DFT results

wurtzite gallium nitride, calcium–manganese complex (Ca$_{\mathrm{Ga}}$–Mn$_{\mathrm{Ga}}$), charge +1, spin 1, about Cs symmetry, nucleus: Ga with 4 N at 1.88 to 2.08 Å, 3.31 Å from the atom with the most spin, mean of 2 alike; HSE; ⁶⁹Ga quadrupolar coupling constant C$_{Q}$: 32.8 MHz; asymmetry parameter of the electric-field-gradient (EFG) tensor: 0.36; Voronoi atomic spin population ρ: 0.006 electrons; s-orbital spin population in the atom's PAW sphere: 0.003 electrons; p contribution to the site's PAW-sphere spin magnetisation: 0.004 electrons
beta-gallium oxide, gallium-site osmium (Os$_{\mathrm{Ga}}$), charge +2, spin 3/2, on the Ga site with 6 O at a mean 2.00 Å, about Cs symmetry, nucleus: Ga with 4 O at 1.81 to 1.90 Å, 3.41 Å from the atom with the most spin, mean of 2 alike; HSE; ⁶⁹Ga quadrupolar coupling constant C$_{Q}$: 27.2 MHz; asymmetry parameter of the electric-field-gradient (EFG) tensor: 0.16; Voronoi atomic spin population ρ: 0.007 electrons; s-orbital spin population in the atom's PAW sphere: 0.002 electrons; p contribution to the site's PAW-sphere spin magnetisation: 0.004 electrons; N$_{d}$↑ − N$_{d}$↓ in the atom's PAW sphere: 0.003 electrons